{"formula": "SrGaCl3", "sg": "R3c", "case": "wavelength: 1550", "xc": "at 1550 nm, r²SCAN carried to HSE06's gap by Miller's rule", "largest phase-matched effective d at 1550 nm [pm/V]": 0.48, "phase-matched d²/n³ at 1550 nm [pm²/V²]": 0.04, "powder's d at 1550 nm [pm/V]": 0.43, "d for like polarisations at 1550 nm in the best direction [pm/V]": 0.59}
{"formula": "Cl4 Ge1 Sr1", "sg": "Pmn21", "case": "wavelength: 1550", "xc": "at 1550 nm, r²SCAN carried to HSE06's gap by Miller's rule", "largest phase-matched effective d at 1550 nm [pm/V]": 1.55, "phase-matched d²/n³ at 1550 nm [pm²/V²]": 0.36, "powder's d at 1550 nm [pm/V]": 2.21, "d for like polarisations at 1550 nm in the best direction [pm/V]": 3.31}
{"formula": "Cl6 Pb2 Sr1", "sg": "P31m", "case": "wavelength: 1550", "xc": "at 1550 nm, r²SCAN carried to HSE06's gap by Miller's rule", "largest phase-matched effective d at 1550 nm [pm/V]": 2.39, "phase-matched d²/n³ at 1550 nm [pm²/V²]": 0.66, "powder's d at 1550 nm [pm/V]": 2.57, "d for like polarisations at 1550 nm in the best direction [pm/V]": 4.68}
{"formula": "NaLiAl2Te4", "sg": "I-4", "case": "wavelength: 1550", "xc": "at 1550 nm, r²SCAN carried to HSE06's gap by Miller's rule", "largest phase-matched effective d at 1550 nm [pm/V]": 0.00, "phase-matched d²/n³ at 1550 nm [pm²/V²]": 0.00, "powder's d at 1550 nm [pm/V]": 14.36, "d for like polarisations at 1550 nm in the best direction [pm/V]": 19.62}
{"formula": "Zn2PCl", "sg": "Pna21", "case": "wavelength: 1550", "xc": "at 1550 nm, r²SCAN carried to HSE06's gap by Miller's rule", "largest phase-matched effective d at 1550 nm [pm/V]": 0.00, "phase-matched d²/n³ at 1550 nm [pm²/V²]": 0.00, "powder's d at 1550 nm [pm/V]": 9.18, "largest d for like polarisations at 1550 nm [pm/V]": 18.04}
{"formula": "B2 La1 N3", "sg": "P-62m", "case": "wavelength: 1550", "xc": "at 1550 nm, r²SCAN carried to HSE06's gap by Miller's rule", "largest phase-matched effective d at 1550 nm [pm/V]": 11.40, "phase-matched d²/n³ at 1550 nm [pm²/V²]": 11.204, "powder's d at 1550 nm [pm/V]": 10.42, "d for like polarisations at 1550 nm in the best direction [pm/V]": 15.10}
{"formula": "C1 N1 Na1 Se1", "sg": "R3m", "case": "wavelength: 1550", "xc": "at 1550 nm, r²SCAN carried to HSE06's gap by Miller's rule", "largest phase-matched effective d at 1550 nm [pm/V]": 0.54, "phase-matched d²/n³ at 1550 nm [pm²/V²]": 0.082, "powder's d at 1550 nm [pm/V]": 1.81, "d for like polarisations at 1550 nm in the best direction [pm/V]": 3.83}
{"formula": "Ag1 Al4 Li3 Te8", "sg": "P-4", "case": "wavelength: 1550", "xc": "at 1550 nm, r²SCAN carried to HSE06's gap by Miller's rule", "largest phase-matched effective d at 1550 nm [pm/V]": 0.00, "phase-matched d²/n³ at 1550 nm [pm²/V²]": 0.00, "powder's d at 1550 nm [pm/V]": 19.12, "largest d for like polarisations at 1550 nm [pm/V]": 26.12}